First-principles data

TaOI<sub>2</sub> (space group C2/m), two-dimensional (2D) nanosheet, 1 layer
functional: DFT (LDA)
computed band-gap energy: 0.8 eV

La<sub>6</sub>SnGe (space group P4/mmm), Va<sub>Ge</sub><sup>×</sup> defect, 32-atom cell, from the pure elements
functional: DFT-HSE06
remark: doubtful: it includes the strain energy of another functional's geometry
formation energy E<sub>f</sub>: 3.1 eV

ZnGeN<sub>2</sub>(11-20) surface (space group R3m), 6.4 Å film
functional: DFT-r2SCAN
ionisation energy: 5.7 eV

SrCaTe<sub>4</sub>(100) surface (space group P4/nbm), 3.4 Å film
functional: DFT-r2SCAN
γ<sub>surf</sub>: 0.5 J/m2

Lu2O3 (space group R-3c), (0001) surface, 4.9 Å film
functional: DFT-HSE06
E<sub>vac</sub> − E<sub>CBM</sub>: 1.1 eV
experimental value: Lu2O3 (Ia-3): electron affinity 2 eV

MgLa<sub>2</sub>Zn<sub>3</sub>In<sub>4</sub> (space group P-4m2)
functional: DFT-r2SCAN
near-Fermi-level density of states (DOS, window half-width ≈ 0.4 eV): 0.328 states/eV per atom

Rb<sub>2</sub>MgCl<sub>2</sub>I<sub>2</sub>(100) surface (space group I4/mmm), 12.7 Å film
functional: WC
computed band-gap energy: 3.1 eV

Ti4C3O (space group Cmmm), neutral C vacancy (site 1 of 2), 32-atom cell
functional: r2SCAN+D3(BJ)
near-Fermi-level density of states (DOS, window half-width ≈ 0.4 eV): 0.337 states/eV per atom

RbFeO6I (space group P312), neutral I interstitial, 27-atom cell
functional: DFT-r2SCAN
total magnetic moment per cell: 7 μ_B
largest single-site spin moment (m<sub>max</sub>): 1.745 μ_B

CN3Nb3W (space group P3m1, no. 156), (11-20) face, 7.3 Å thick
functional: DFT-HSE06
remark: doubtful: it includes the strain energy of another functional's geometry
γ<sub>surf</sub>: 3.5 J/m2

Si<sub>4</sub>C(110) surface (space group I4<sub>1</sub>/amd), 9.9 Å film
functional: DFT-PBEsol
near-Fermi-level density of states (DOS, window half-width ≈ 0.2 eV): 0.226 states/eV per atom

WPO5 (space group C2/c), S substituting for P, 1 in 4
functional: r2SCAN+SOC
ΔE<sub>sub</sub>: 5.3 eV

Ta<sub>2</sub>PdSe<sub>6</sub> (space group C2/m), As<sub>Se</sub> defect (site 3 of 3), 1 in 30
functional: optB88-vdW
remark: doubtful: it includes the strain energy of another functional's geometry
ΔE<sub>sub</sub>: 1.3 eV

In<sub>3</sub>AlP<sub>2</sub>Sb<sub>2</sub> (space group Cmm2), P<sub>i</sub><sup>×</sup> defect, 32-atom cell
functional: WC
computed energy gap between occupied and unoccupied states: 0.000 eV

Co<sub>6</sub>Fe<sub>3</sub>Al<sub>2</sub>In (space group Immm)
functional: MACE-MPA-0 (machine-learned potential)
VRH shear modulus G: 88.63 GPa
Hill-averaged Young's modulus: 232.0 GPa
mixing enthalpy with respect to Fm-3m Co<sub>2</sub>FeAl and Fm-3m Co<sub>2</sub>FeIn: 6.663 meV/atom
ν<sub>H</sub>: 0.309
isotropic aggregate V<sub>P</sub>: 6.404 km s⁻¹
isotropic aggregate V<sub>S</sub>: 3.368 km s⁻¹

epsilon-Ni<sub>3</sub>N, Al<sub>Ni</sub> defect, 1 in 18
functional: DFT-PBEsol
near-Fermi-level density of states (DOS, window half-width ≈ 0.4 eV): 0.585 states/eV per atom

InBiSe2 (space group R3m)
functional: DFT-PBEsol
cell volume per atom: 28 A^3/atom

CrTiCN (space group P4mm)
functional: DFT-PBEsol
lowest optical-branch frequency at the BZ center (negative for an imaginary mode): 113.1 cm⁻¹

CaPtP(11-20) surface (space group P-6m2), 22.1 Å film
functional: vdW-DF
near-Fermi-level density of states (DOS, window half-width ≈ 0.2 eV): 0.493 states/eV per atom

NiAs-type BaO, As<sub>O</sub> defect, 1 in 24
functional: PBEsol0
computed largest energy gap near the Fermi level: 2.007 eV
computed energy gap between occupied and unoccupied states: 2.007 eV
total magnetic moment per cell: 1 μ_B
largest single-site spin moment (m<sub>max</sub>): 0.587 μ_B
experimental value: undoped BaO (Fm-3m): band gap 4.2 eV (single crystal)

Hf<sub>2</sub>ZrTiSi<sub>8</sub> (space group C222), Va<sub>Hf</sub><sup>×</sup> defect, 24-atom cell, from the pure elements
functional: DFT-PBEsol
formation energy E<sub>f</sub>: 4.2 eV

Pt5Al (space group P-62m)
functional: rev-vdW-DF2
near-Fermi-level density of states (DOS, window half-width ≈ 0.2 eV): 0.956 states/eV per atom

Cs2UO4 (space group I4/mmm), (100) surface, 8.7 Å film
functional: DFT-HSE06
computed direct gap E<sub>g</sub>,dir: 3.446 eV

ZrInSeS(11-20) surface (space group R3m), 3.6 Å film
functional: SCAN+rVV10
remark: doubtful: it includes the strain energy of another functional's geometry
γ<sub>surf</sub>: 0.6 J/m2

YbIr, slab cut parallel to the (110) plane, about 12 Å thick
functional: DFT-PBEsol
remark: doubtful
average nearest-neighbor distance: 2.787 Å
thickness d from the bottommost to the topmost atom: 9.371 Å

VB (space group I4<sub>1</sub>/amd)
functional: DFT-HSE06
near-Fermi-level density of states (DOS, window half-width ≈ 0.4 eV): 0.250 states/eV per atom

YAu, slab cut parallel to the (100) plane, about 11 Å thick, with Co for the outermost Au
functional: BEEF-vdW
near-Fermi-level density of states (DOS, window half-width ≈ 0.2 eV): 0.769 states/eV per atom
spin polarization P close to the Fermi level: -6.34 %
largest single-site spin moment (m<sub>max</sub>): 1.173 μ_B

HfW<sub>2</sub>MoSi<sub>8</sub> (space group Fmmm)
functional: r2SCAN+SOC
near-Fermi-level density of states (DOS, window half-width ≈ 0.4 eV): 0.269 states/eV per atom

BSF (space group P2<sub>1</sub>/m), Va<sub>F</sub><sup>×</sup> defect, 24-atom cell
functional: r2SCAN+D3(BJ)
remark: doubtful
largest single-site spin moment (m<sub>max</sub>): 0.412 μ_B

MoIr<sub>3</sub> (space group P6<sub>3</sub>/mmc)
functional: DFT-PBEsol
near-Fermi-level density of states (DOS, window half-width ≈ 0.4 eV): 0.637 states/eV per atom

Al<sub>5</sub>PAsSb<sub>3</sub> (space group R3m), Si<sub>Al</sub> defect (next to 3 P and 1 Sb), 1 in 20
functional: DFT-HSE06
remark: doubtful: it includes the strain energy of another functional's geometry
ΔE<sub>sub</sub>: 2.1 eV

CaC<sub>4</sub>O<sub>4</sub>(110) surface (space group I4<sub>1</sub>/amd), 4.9 Å film
functional: DFT-r2SCAN
ionisation energy: 7.1 eV